Calculated properties

YHf2P3 (Immm) / DFT (r2SCAN) / volume 19.2 Å^3/atom
Ta$_{2}$MnRu (Fm-3m) / DFT (r2SCAN) / σ$_{abs}$/V for a small spherical nanoparticle in water at λ = 400–700 nm 6.8 μm²/μm³ / σ$_{abs}$/V for a small spherical nanoparticle in water at λ = 700–1350 nm 4.7 μm²/μm³
Mn2TiS6 (P-3m1) / r2SCAN+rVV10 / magnetization M 0.67 Bohr magnetons per atom
BaCa$_{2}$(AsO$_{4}$)$_{2}$ (R-3) / DFT (r2SCAN) / Pugh's ratio B/G 2.35 / v$_{l}$ 5.43 km s⁻¹ / speed of sound (transverse waves) 2.83 km s⁻¹ / Debye-averaged speed of sound 3.17 km s⁻¹ / T$_{Debye}$ 396 K / minimal lattice thermal conductivity (k$_{min}$) 1.1 W/mK
VCu$_{5}$Au$_{6}$ (Immm) / DFT (r2SCAN) / average partial charge on vanadium by Bader partitioning 1.23 e / average partial charge on copper by Bader partitioning 0.33 e / average partial charge on gold by Bader partitioning -0.48 e
C$_{6}$H$_{13}$Cl$_{2}$CoN$_{5}$O$_{4}$ (P-1) / r2SCAN+rVV10 / magnetization M 0.00 Bohr magnetons per atom
La$_{2}$Mn$_{2}$Cu$_{15}$ (R-3m) / DFT (r2SCAN) / electric field gradient V$_{zz}$ at La 3.51 ×10²¹ V/m² / asymmetry parameter of the electric field gradient at La 0.00 / magnitude of the La quadrupole coupling constant 17.5 MHz / highest pure quadrupole resonance frequency of lanthanum 3.74 MHz / electric field gradient V$_{zz}$ at Mn 3.97 ×10²¹ V/m² / asymmetry parameter of the electric field gradient at Mn 0.00
cubic CoSe2 (Pa-3) / DFT (r2SCAN) / electric field gradient V$_{zz}$ at Co -2.24 ×10²¹ V/m² / asymmetry parameter of the electric field gradient at Co 0.00 / magnitude of the Co quadrupole coupling constant 22.7 MHz / highest pure quadrupole resonance frequency of cobalt 4.87 MHz / electric field gradient V$_{zz}$ at Se 33.3 ×10²¹ V/m² / asymmetry parameter of the electric field gradient at Se 0.00
RbGaSnF$_{6}$ (P3) / r2SCAN shifted to the HSE06 gap / direct absorption onset at α = 1 μm⁻¹ 6.02 eV / computed energy difference ΔE (absorption onset minus band gap) 0.18 eV / direct absorption onset at α = 10 μm⁻¹ 6.04 eV / α at 589 nm (direct transitions only) 0.00 per μm / theoretical maximum power conversion efficiency of a 0.5 μm thick solar cell from direct absorption 0.0 %
Rh$_{2}$Ir$_{2}$Pt (P-3m1) / DFT (r2SCAN) / ⟨V$_{Bader}$⟩(Rh) 13.5 Å³ / ⟨V$_{Bader}$⟩(Ir) 14.4 Å³ / ⟨V$_{Bader}$⟩(Pt) 15.4 Å³
SrScAg$_{2}$ (P4/mmm) / DFT (r2SCAN) / colour parameter L* 74 / a* coordinate in CIELAB color space -6 / colour coordinate b* 3 / CIELAB chroma 7
Nb$_{6}$NiCu (I4/mmm) / DFT (r2SCAN) / shortest Nb–Cu distance 2.74 Å / shortest Nb–Ni distance 2.74 Å / closest Nb–Nb contact distance 2.80 Å
AcPdRuO6 (P-31c) / r2SCAN shifted to the HSE06 gap / n(0) 2.48 / ion-clamped dielectric constant 6.13 / refractive index at a wavelength of 589 nm 2.71 / double refraction at long wavelengths 0.164 / 589 nm birefringence 0.169 / direct absorption onset at α = 1 μm⁻¹ 2.52 eV
C$_{30}$H$_{28}$N$_{2}$NiS$_{4}$ (P-1) / r2SCAN+rVV10 / average electron effective mass 39.00 mₑ
CoSb$_{2}$O$_{3}$Cl$_{2}$ (P-1) / r2SCAN+U+rVV10 / largest sphere-integrated spin magnetisation 2.56 μ_B
NiIr$_{2}$ (Cmcm) / DFT (r2SCAN) / average partial charge on nickel by Bader partitioning 0.28 e / average partial charge on iridium by Bader partitioning -0.14 e
UPb (I4$_{1}$/amd) / DFT (r2SCAN) / ε$_{2}$^inter(3 eV) 17 / ε$_{2}$^inter(5 eV) 9.9
LaNiSi (P63/mmc) / DFT (r2SCAN) / electric field gradient V$_{zz}$ at La -12.8 ×10²¹ V/m² / asymmetry parameter of the electric field gradient at La 0.00 / magnitude of the La quadrupole coupling constant 63.7 MHz / highest pure quadrupole resonance frequency of lanthanum 13.7 MHz / electric field gradient V$_{zz}$ at Ni 2.83 ×10²¹ V/m² / asymmetry parameter of the electric field gradient at Ni 0.00
Ba$_{2}$SrMg (P4/mmm) / DFT (r2SCAN) / ε$_{2}$^inter(3 eV) 4.8 / ε$_{2}$^inter(5 eV) 1.7
Tl$_{3}$Ca$_{2}$TaS$_{6}$ (C2/m) / r2SCAN+rVV10 / electron effective mass m$_{n}$* (density of states) 0.95 mₑ / conduction band effective density of states N$_{c}$ at 300 K 2.3e+19 per cm³ / E$_{CB2}$ − E$_{CB1}$ 0.20 eV / effective mass of holes 0.29 mₑ / m$_{h}$* (DOS) 0.33 mₑ / hole effective density of states (Nv) at 300 K 4.8e+18 per cm³
CrRu$_{3}$ (Pmm2) / DFT (r2SCAN) / volume 13.3 Å^3/atom
Zr4CuP (P4/mcc) / DFT (r2SCAN) / magnitude of the Cu quadrupole coupling constant 16.3 MHz / highest pure quadrupole resonance frequency of copper 8.14 MHz / electric field gradient V$_{zz}$ at P 7.88 ×10²¹ V/m² / asymmetry parameter of the electric field gradient at P 0.00
ordered W$_{0.75}$Mo$_{0.25}$ (P4/mmm) / DFT (r2SCAN) / real permittivity ε′ at 633 nm 4.4 / imaginary part of the relative permittivity at 633 nm 26
Y2Ti2Fe15 (R-3m) / DFT (r2SCAN) / Fermi-level density of states 0.47 per eV per atom